DFT results

* SrCaSn4 [P-3m1]: r²SCAN volume per atom 32 Å3/atom
* MnBe6Al2 [Imm2]: r²SCAN formation enthalpy -0.1 eV/atom
* Mn4NiSiB2 [I4/mcm]: r²SCAN maximum local magnetic moment 2.63 Bohr magnetons, saturation magnetisation μ_0M_s 1.55 T, absolute spin polarisation at the Fermi level 20 %, magnetic energy difference ΔE = E_other − EFM (lowest-energy other order) 9 meV per magnetic atom
* Ruddlesden–Popper Sr3Fe2O5F2: HSE06 calculated E_gap 3.6 eV
* AuZn2 [Pnma]: the learned potential PET-MAD, at its own relaxed structure and not DFT's V0 (MLIP-relaxed structure) 15.37 Å3/atom, MLIP formation energy (MLIP-relaxed structures) -0.210 eV/atom, MLIP energy above competing phases (MLIP-relaxed structures) -3 meV per atom
* Ba2Sr3O5 [P-3m1]: r²SCAN ρ_calc 5.47 g/cm^3, formation energy with respect to competing phases 22 meV per atom, E_coh 5.23 eV/atom
* ZnTi4N3 [P63/mmc]: r²SCAN net magnetization 0.0 μB per atom
* AgCuFeCrO4 [R3m]: r²SCAN+U volume per atom 12 Å3/atom